Calculated properties

1. ordered Ba0.25Sr0.75O2 (space group Immm): hybrid DFT (HSE06) (remark: doubtful: it includes the strain energy of another functional's geometry) formation energy referenced to the I4/mmm phases of BaO2 and SrO2 14.36 meV per atom